{"compound": "0.7 µm layer of doped (1 × 10¹⁵/cm³) GaAs", "method": "VASP (mBJ)", "remark": "an upper limit", "log10(J_tunnel) at VBR [A/cm²]": -20}
{"compound": "InAlSiS4", "space_group": "I222", "method": "r2SCAN", "magnetization M [μB per atom]": 0.00}
{"compound": "WS2 with 10^19.5 tantalum dopant atoms per cubic centimetre, synthesized at 900 °C with the anion share set to 0.75", "method": "HSE06 defect energies in mass action", "remark": "an upper limit", "common logarithm of the compensating charge per cubic centimetre": 12}
{"compound": "Th3Ga4", "space_group": "Immm", "system": "(010) surface", "method": "PBE", "vacuum work function [eV]": 2.68}
{"compound": "La2MgTe4", "space_group": "Fd-3m", "method": "r2SCAN", "volumetric mass density [g/cc]": 4.92, "formation energy with respect to competing phases [meV per atom]": 79, "atomization energy per atom [eV atom⁻¹]": 4.23}
{"compound": "cubic rubidium magnesium hydride", "method": "r2SCAN", "remark": "without LO-TO splitting", "highest optical phonon frequency at Γ [1/cm]": 1071}
{"compound": "H3C–Si–O–Si(O)–NH2 surface dimer under −1% strain", "method": "Quantum ESPRESSO (PBE, equivalent core)", "left-atom Si 2p core level shift [eV]": 1.34, "Si 2p XPS shift of the right-hand atom [eV]": 2.17}
{"compound": "Cs5GdO4", "space_group": "Cmc21", "method": "r2SCAN", "ΔEf [eV atom⁻¹]": -1.76}